[DFT (r2SCAN)] an extra Sb atom in amorphous Zr41Si11N48, relaxed from the largest voids, mean over sites (remark: not checked against measurements; a learned potential made the glass): solution energy referenced to bulk Sb = 0.78 eV
[dielectric-dependent range-separated hybrid r²SCAN] Se-site Ti in free-standing InSe single layer (remark: the defect holds the carrier little better than the perfect sheet does; the same atoms are lower as another defect; such values missed their lab check): trap level Et − Ev (2+/+) = -0.07 eV, trap depth Ec − Et (2+/+) = 3.25 eV, absolute (+2/+1) transition level (vacuum level = 0) = -7.02 eV
[r²SCAN+rVV10//rev-vdW-DF2] surface reaction SiH2I2_ad → SiH2I_ad + I_ad on Si-terminated TaSi2(10-12) in the presence of 9.2 coadsorbed Cl per nm², 1.53 nm² cell (remark: the same calculation in rev-vdW-DF2 missed its lab check on clean surfaces' barriers; the surface itself rearranges; the layer rearranges into a lower form than its reference; it may split as it lands; the layer has a lower arrangement that the search missed; the barrier may be too high, as the path starts above the reactants' lowest state; counts from the reactant's rearranged layer; the top may be too high, as its layer is in a higher form than the reactant's; may include a further rebuilding of the surface; the layer is metastable; DFT didn't follow the whole path): Ea from the adsorbed reactant = 2.72 eV
[DFT (r2SCAN)] a-InGaZnO4 (cooling rate 270 K/ps), Ga atom (neighbours O at 1.83, 1.85, 1.85 and 1.87 Å; nearest metal Ga at 3.02 Å; 2.35 Å from the defect) at interstitial H (charge +1; as a hydroxyl; nearest metals Ga at 2.4 Å, Zn at 2.5 Å, Ga at 3.2 Å, Ga at 3.3 Å and In at 3.4 Å) (remark: not checked against measurements; a learned potential made the glass; without the cell's charged background, about 0.2 eV higher per unit of positive charge; with the core hole its sign may differ): initial-state Ga 1s binding energy relative to the average for gallium in the defect-free film = 0.44 eV, defect-induced initial-state shift in the Ga 1s binding energy of the same atom = 0.48 eV
[DD-r²SCAN] α-quartz SiO2 in P3221, Ge on Si's site next to Sn on Si's site, net spin 1 μB at charge -1 and 0 μB at charge -2 (remark: the same atoms are lower as another defect; such values missed their lab check): structural relaxation energy of the q = -1 state from the atomic positions of the q = -2 state = 1.58 eV, Huang–Rhys factor in charge state -1, starting from the geometry of charge state -2 = 51, effective vibrational energy ħΩ of the charge -1 state along the -1/-2 configuration coordinate = 26 meV, structural relaxation energy of the q = -2 state from the atomic positions of the q = -1 state = 1.60 eV, Huang–Rhys factor in charge state -2, starting from the geometry of charge state -1 = 50, effective vibrational energy ħΩ of the charge -2 state along the -1/-2 configuration coordinate = 27 meV
[TASK] interstitial hydrogen close to the interface of o-HfO2(100) with amorphous SiO2, 4.0 Å into the orthorhombic HfO2 from interface 2, bonded to 1 O at charge +1, bonded to 3 Hf at charge -2 (remark: one site in one model; a metastable level in HSE06; the H stays a proton, with its electrons on the stack's own atoms; the same calculation in HSE06 missed its lab check): defect charge transition energy (+1/0) above the valence band edge of orthorhombic HfO2 = 4.94 eV, defect charge transition energy (0/-1) above the valence band edge of orthorhombic HfO2 = 1.67 eV
[DFT-PBEsol] bare Ru(0001), band of the symmetric Ru-C stretch of CH2 bonded to C and three Ru (mixed with the skeletal bend at Ru bonded to C and 9 Ru; one mode per cell) at the reacting site before the step ZnEt* → Zn* + Et* (earlier: ZnEt2 dissociates at its bond to Et), 1.0 nm² cell (remark: such values missed their lab check in r2SCAN+rVV10): harmonic vibrational wavenumber ν̃ = 381 cm^-1
[DFT (r2SCAN)] amorphous indium gallium zinc oxide with an atomic ratio of In:Ga:Zn = 2:1:3, O atom (bonded to 2 In and 2 Zn; 2.83 Å from the defect) at an O vacancy (charge +2; the missing O was bonded to 2 In and 1 Zn; nearest metals Zn at 2.3 Å, In at 2.3 Å, In at 2.8 Å, In at 3.1 Å and In at 3.2 Å) (remark: such values missed their lab check; a learned potential made the glass): ¹⁷O quadrupole coupling constant (C_Q) = 4.06 MHz, quadrupolar asymmetry parameter ηQ = 0.61
[DD-r²SCAN] cubic diamond (C), complex of a substitutional N atom and a substitutional Be atom (N_C–Be_C), in its lowest form at each charge: relaxation volume ΔV_rel of the -1 charge state, Fermi energy at the valence band edge = 3.0 Å3, ΔV_rel (q = -1, EF = EC) = 2.1 Å3, strain derivative of the defect formation energy, dE_f/dε, for biaxial tension in the (001) plane, q = -1, EF at the VBM = -158 meV/%, rate of change of the formation energy with uniaxial-stress tensile strain along [110], q = -1, Fermi energy at the valence band edge, lowest value over orientations = -83 meV/%, maximum strain derivative of the defect formation energy over orientations, uniaxial tension along [110], charge state -1, Fermi level at the VBM = -73 meV/%
[HSE06-D3(BJ)//r²SCAN+rVV10] H-covered GaN(000-1) surface, neutral Zn atom on Ga's site, H on three top atoms in four, 1.05 nm² cell (remark: r2SCAN+rVV10 missed its lab check; its electronic state is in doubt; may include the trapping of the dopant's carrier; the polar slab has an unscreened field): subsurface segregation energy from layer 6 to layer 2, negative if favored = -1.03 eV, fourth-layer segregation energy, referenced to the sixth layer, negative if favourable = -0.46 eV
[RPBE on r²SCAN+rVV10 geometries] single Ca atom on freestanding 1T-TiS2 monolayer with two S vacancies at nearest sites on opposite faces (remark: not checked against measurements; the empty opening is metastable; the highest hop lies on one face, not in the crossing; assumes that the spin changes freely): out-of-plane migration barrier through the layer from the landing site = 1.35 eV
[DFT (r2SCAN)] a-InZnO (In:Zn = 1:5), O atom (neighbours Zn at 1.97 Å (which has 4 O), Zn at 2.01 Å (5 O), Zn at 2.01 Å (4 O), In at 2.21 Å (5 O)), defect-free, quenched sample 4 (remark: not checked against measurements; a learned potential made the glass): initial-state O 1s binding energy relative to the average for oxygen in the defect-free film = 0.05 eV
[ωB97M-V/SMD//B3LYP-D4] aqueous hydrolytic cleavage of the Si-O bond of SiF3-OSi(OH)3 (SiO2 cluster model) with acetic acid assistance, 3 further explicit waters, etchant at 1 mol/L, associative path (remark: this method missed its lab check): Gibbs free energy of association of the separated reactants into the reactant complex at 25 °C = 9.4 kJ/mol, relative Gibbs energy of TS1 (Si-O formation, 25 °C, separated reactants taken as zero) = 14.0 kJ/mol, Gibbs free energy of the first intermediate (adduct) relative to the separated reactants at 25 °C = 3.1 kJ/mol, Gibbs energy at 25 °C of the second transition state, where the silicon–oxygen bond forms, referenced to infinitely separated reactants = 25.6 kJ/mol, relative Gibbs energy of the adduct INT2 (25 °C, separated reactants as zero) = 4.0 kJ/mol, relative Gibbs energy of intermediate 3 (adduct, 25 °C, separated reactants = 0) = 22.0 kJ/mol
[r²SCAN+rVV10] zinc-doped zinc blende BeO, 33.3 at.% on the cation sublattice, stress-free, one quasi-random Be32Zn16O48 cell (remark: not checked against measurements): unit-cell dimension a = 4.041 Å
[DFT (r2SCAN)] Cu in Fm-3m, cleavage along a (100) plane doped with Ir at Cu sites, 3.92 Ir per nm² or 1 per 4 primitive cells of the plane, neutral cell, cut between atomic planes 1.79 Å apart: traction at a rigid opening displacement of 2.2 Å = 5.05 GPa
[PBE0-D3(BJ)//ωB97X-D3(BJ)] gas-phase dissociation Te(NHMe)(NEtMe) → Te(NHMe) + NEtMe (remark: not checked against measurements): bond cleavage energy at 0 K = 1.68 eV